DFT results

r2SCAN+rVV10 gives a-Zr$_{0.35}$La$_{0.13}$Te$_{0.52}$O$_{1.94}$ (remark: a learned potential made the glass) a harmonic heat capacity at 500 K of 0.449 kJ/(kg K) and a harmonic heat capacity at 600 K of 0.462 kJ/(kg K).
r2SCAN+rVV10 predicts that a-Si$_{0.44}$S$_{0.34}$Ge$_{0.22}$ (remark: a learned potential made the glass) has a harmonic heat capacity at 100 K of 0.276 kJ/(kg K), a harmonic heat capacity at 150 K of 0.385 kJ/(kg K), a harmonic heat capacity at 200 K of 0.459 kJ/(kg K), a harmonic heat capacity at 250 K of 0.507 kJ/(kg K), a harmonic heat capacity at 300 K of 0.540 kJ/(kg K) and a harmonic heat capacity at 400 K of 0.577 kJ/(kg K).
r2SCAN+rVV10 predicts that a-Ta$_{0.48}$Hf$_{0.26}$Al$_{0.15}$Nb$_{0.11}$O$_{2.22}$ (remark: a learned potential made the glass) has a harmonic heat capacity at 500 K of 0.384 kJ/(kg K) and a harmonic heat capacity at 600 K of 0.399 kJ/(kg K).
r2SCAN+rVV10 predicts that a-Ta$_{0.91}$Hf$_{0.09}$O$_{2.45}$ (remark: a learned potential made the glass) has a harmonic heat capacity at 100 K of 0.126 kJ/(kg K), a harmonic heat capacity at 150 K of 0.184 kJ/(kg K), a harmonic heat capacity at 200 K of 0.229 kJ/(kg K), a harmonic heat capacity at 250 K of 0.263 kJ/(kg K), a harmonic heat capacity at 300 K of 0.289 kJ/(kg K) and a harmonic heat capacity at 400 K of 0.324 kJ/(kg K).
r2SCAN+rVV10 gives amorphous silicon-nitrogen-hydrogen (52 at.% Si, 34 at.% N and 14 at.% H, ρ = 2.393 g/cm³) (remark: a learned potential made the glass) a harmonic heat capacity at 500 K of 0.993 kJ/(kg K) and a harmonic heat capacity at 600 K of 1.06 kJ/(kg K).
r2SCAN+rVV10 gives a-Ge$_{0.43}$Se$_{0.4}$Te$_{0.17}$ (remark: a learned potential made the glass) a harmonic heat capacity at 500 K of 0.290 kJ/(kg K) and a harmonic heat capacity at 600 K of 0.292 kJ/(kg K).
r²SCAN predicts that Fe$_{0.78}$P$_{0.22}$ amorphous alloy (remark: a learned potential made the glass) has a harmonic heat capacity at 100 K of 0.251 kJ/(kg K), a harmonic heat capacity at 150 K of 0.346 kJ/(kg K), a harmonic heat capacity at 200 K of 0.398 kJ/(kg K), a harmonic heat capacity at 250 K of 0.428 kJ/(kg K), a harmonic heat capacity at 300 K of 0.447 kJ/(kg K) and a harmonic heat capacity at 400 K of 0.467 kJ/(kg K).
r²SCAN gives Fe$_{0.64}$B$_{0.25}$Ge$_{0.11}$ amorphous alloy (remark: a learned potential made the glass) a harmonic heat capacity at 500 K of 0.500 kJ/(kg K) and a harmonic heat capacity at 600 K of 0.510 kJ/(kg K).
r2SCAN+rVV10 gives a-Ge$_{0.3}$Se$_{0.3}$As$_{0.28}$Si$_{0.12}$ (remark: a learned potential made the glass) a harmonic heat capacity at 500 K of 0.347 kJ/(kg K) and a harmonic heat capacity at 600 K of 0.350 kJ/(kg K).
r2SCAN+rVV10 predicts that a-In$_{0.58}$Sn$_{0.33}$Ga$_{0.09}$O$_{x}$ (remark: a learned potential made the glass) has a harmonic heat capacity at 500 K of 0.432 kJ/(kg K) and a harmonic heat capacity at 600 K of 0.446 kJ/(kg K).
r²SCAN gives amorphous Co81Hf10Zr9 (remark: a learned potential made the glass) a harmonic heat capacity at 100 K of 0.203 kJ/(kg K), a harmonic heat capacity at 150 K of 0.262 kJ/(kg K), a harmonic heat capacity at 200 K of 0.291 kJ/(kg K), a harmonic heat capacity at 250 K of 0.306 kJ/(kg K), a harmonic heat capacity at 300 K of 0.315 kJ/(kg K) and a harmonic heat capacity at 400 K of 0.324 kJ/(kg K).
r2SCAN+rVV10 gives amorphous Ga55In23Zn22 oxide (remark: a learned potential made the glass) a harmonic heat capacity at 500 K of 0.527 kJ/(kg K) and a harmonic heat capacity at 600 K of 0.544 kJ/(kg K).
r2SCAN+rVV10 predicts that lanthanum germanium titanium tantalum oxide glass (Ge/(La+Ge+Ti+Ta) = 0.27, Ti/(La+Ge+Ti+Ta) = 0.27, Ta/(La+Ge+Ti+Ta) = 0.15) (remark: a learned potential made the glass) has a harmonic heat capacity at 500 K of 0.483 kJ/(kg K) and a harmonic heat capacity at 600 K of 0.500 kJ/(kg K).
r²SCAN gives Fe$_{0.56}$B$_{0.26}$Cr$_{0.18}$ amorphous alloy (remark: a learned potential made the glass) a harmonic heat capacity at 500 K of 0.535 kJ/(kg K) and a harmonic heat capacity at 600 K of 0.546 kJ/(kg K).
r2SCAN+rVV10 gives a-Hf$_{0.84}$Nb$_{0.16}$O$_{2.08}$ (remark: a learned potential made the glass) a harmonic heat capacity at 500 K of 0.346 kJ/(kg K) and a harmonic heat capacity at 600 K of 0.358 kJ/(kg K).
r2SCAN+rVV10 gives amorphous silicon-nitrogen-hydrogen (65 at.% Si, 25 at.% N and 10 at.% H, ρ = 2.596 g/cm³) (remark: a learned potential made the glass) a harmonic heat capacity at 500 K of 0.930 kJ/(kg K) and a harmonic heat capacity at 600 K of 0.979 kJ/(kg K).
r²SCAN predicts that Co$_{0.6}$Y$_{0.22}$Fe$_{0.18}$ amorphous alloy (remark: a learned potential made the glass) has a harmonic heat capacity at 500 K of 0.375 kJ/(kg K) and a harmonic heat capacity at 600 K of 0.378 kJ/(kg K).
r2SCAN+rVV10 gives a-Ga$_{0.52}$Si$_{0.28}$W$_{0.2}$O$_{1.94}$ (remark: a learned potential made the glass; the cells have voids) a harmonic heat capacity at 100 K of 0.194 kJ/(kg K), a harmonic heat capacity at 150 K of 0.283 kJ/(kg K), a harmonic heat capacity at 200 K of 0.353 kJ/(kg K), a harmonic heat capacity at 250 K of 0.408 kJ/(kg K), a harmonic heat capacity at 300 K of 0.452 kJ/(kg K) and a harmonic heat capacity at 400 K of 0.514 kJ/(kg K).
r2SCAN+rVV10 predicts that amorphous hafnium scandium aluminum oxynitride (Sc/(Hf+Sc+Al) = 0.3, Al/(Hf+Sc+Al) = 0.1, N/(N+O) = 0.31) (remark: a learned potential made the glass) has a harmonic heat capacity at 100 K of 0.130 kJ/(kg K), a harmonic heat capacity at 150 K of 0.198 kJ/(kg K), a harmonic heat capacity at 200 K of 0.252 kJ/(kg K), a harmonic heat capacity at 250 K of 0.293 kJ/(kg K), a harmonic heat capacity at 300 K of 0.323 kJ/(kg K) and a harmonic heat capacity at 400 K of 0.362 kJ/(kg K).
r2SCAN+rVV10 gives a-Si$_{0.81}$Al$_{0.19}$O$_{1.91}$ (remark: a learned potential made the glass) a harmonic heat capacity at 100 K of 0.264 kJ/(kg K), a harmonic heat capacity at 150 K of 0.416 kJ/(kg K), a harmonic heat capacity at 200 K of 0.545 kJ/(kg K), a harmonic heat capacity at 250 K of 0.653 kJ/(kg K), a harmonic heat capacity at 300 K of 0.744 kJ/(kg K) and a harmonic heat capacity at 400 K of 0.882 kJ/(kg K).
r2SCAN+rVV10 gives a-In$_{0.88}$Si$_{0.12}$O$_{1.56}$ (remark: a learned potential made the glass) a harmonic heat capacity at 500 K of 0.442 kJ/(kg K) and a harmonic heat capacity at 600 K of 0.456 kJ/(kg K).
r2SCAN+rVV10 predicts that amorphous As27Si23Se50 (remark: a learned potential made the glass) has a harmonic heat capacity at 500 K of 0.363 kJ/(kg K) and a harmonic heat capacity at 600 K of 0.367 kJ/(kg K).
r2SCAN+rVV10 predicts that a-Si$_{0.85}$Al$_{0.15}$O$_{1.93}$ (remark: a learned potential made the glass) has a harmonic heat capacity at 100 K of 0.261 kJ/(kg K), a harmonic heat capacity at 150 K of 0.413 kJ/(kg K), a harmonic heat capacity at 200 K of 0.542 kJ/(kg K), a harmonic heat capacity at 250 K of 0.650 kJ/(kg K), a harmonic heat capacity at 300 K of 0.741 kJ/(kg K) and a harmonic heat capacity at 400 K of 0.881 kJ/(kg K).
r²SCAN gives Ni$_{0.63}$Ir$_{0.28}$P$_{0.09}$ amorphous alloy (remark: a learned potential made the glass; some cells are partly ordered) a harmonic heat capacity at 100 K of 0.156 kJ/(kg K), a harmonic heat capacity at 150 K of 0.202 kJ/(kg K), a harmonic heat capacity at 200 K of 0.226 kJ/(kg K), a harmonic heat capacity at 250 K of 0.239 kJ/(kg K), a harmonic heat capacity at 300 K of 0.246 kJ/(kg K) and a harmonic heat capacity at 400 K of 0.255 kJ/(kg K).